Simulation summary

[r2SCAN+rVV10] monoclinic P2Ra2S6 (space group P21/c): volume = 26 Å3/atom